{"compound": "O vacancy with 2 added H atoms near the amorphous La2O3/amorphous SiO2 interface", "system": "1.8 angstroms inside the La2O3 (amorphous) from interface 1", "method": "TASK", "remark": "one site in one model; shallow levels aren't counted; the passivant doesn't stay bonded at the defect; the defect moves or rebonds away from this site; includes a wider rearrangement of the stack; a stable charge may be missing; its depth differs with its charge", "thermodynamically stable charge state with E_F at the valence band maximum of amorphous La2O3 [e]": 4, "stable charge state with the Fermi level at the conduction band minimum of a-La2O3 [e]": 0.00}